Calculated properties

[r2SCAN+U+rVV10] tetragonal Tl3Cr2Cl7 in I4/mmm, tetragonal: centroid of the occupied Cl 3p PDOS (EF = 0) = -4.35 eV